Computed values

r2SCAN meta-GGA gives Ga8GeO14 in Pmc21 a volumetric mass density of 4.83 g/cm³, an energy above the convex hull of competing phases of 72 meV per atom and a cohesive energy Ec of 4.87 eV per atom.
r2SCAN meta-GGA gives MnCa3O4 in C2/m a volumetric mass density of 3.83 g/cm³, an energy above the convex hull of competing phases of 35 meV per atom and a cohesive energy Ec of 5.46 eV per atom.
r2SCAN meta-GGA predicts that Ta3BiO9 in P2_1/m has a volumetric mass density of 8.87 g/cm³, an energy above the convex hull of competing phases of 11 meV per atom and a cohesive energy Ec of 6.76 eV per atom.
r²SCAN+rVV10 gives BiTi2Zr in P4_2/mmc a volumetric mass density of 8.16 g/cm³, an energy above the convex hull of competing phases of 140 meV per atom, a cohesive energy Ec of 4.79 eV per atom and a D(EF) of 1.05 per eV per atom.
r²SCAN+rVV10 gives ordered Mg0.5Hg0.25Zn0.25S in I-42m a volumetric mass density of 4.12 g/cm³, an energy above the convex hull of competing phases of 44 meV per atom and a cohesive energy Ec of 3.39 eV per atom.
r²SCAN+rVV10 predicts that Ba5Sb2O2 in Ima2 has a volumetric mass density of 5.13 g/cm³, an energy above the convex hull of competing phases of 38 meV per atom and a cohesive energy Ec of 4.49 eV per atom.
r2SCAN meta-GGA predicts that ZrCu4Te4 in I-42m has a volumetric mass density of 6.36 g/cm³, an energy above the convex hull of competing phases of 43 meV per atom and a cohesive energy Ec of 3.76 eV per atom.
r2SCAN meta-GGA predicts that pyrochlore Ho2Ge2O7 has a volumetric mass density of 8.09 g/cm³ and an energy above the convex hull of competing phases of -51 meV per atom.